1. substitutional aluminum (Al_Zr) near the interface in an amorphous ZrO$_2$-on-Al$_2$O$_3$ stack, both layers amorphous, 1.3 Å into the amorphous ZrO2 from interface 1, at a site bonded to 7 O: HSE (remark: one site in one model; shallow levels aren't counted) stable defect charge at E$_F$ − E$_V$ = 0, with E$_V$ that of a-ZrO$_2$ 2 e, stable charge state at the CBM of amorphous ZrO$_2$ -1 e
2. oxygen vacancy (V_O) close to the interface between amorphous ZrO$_2$ and amorphous SiO$_2$, 4.1 Å into the amorphous SiO2 from interface 2, at a site bonded to 2 Si: r²SCAN (remark: one site in one model; shallow levels aren't counted) stable defect charge at E$_F$ − E$_V$ = 0, with E$_V$ that of a-ZrO$_2$ 2 e, stable charge state at the CBM of amorphous ZrO$_2$ 0.00 e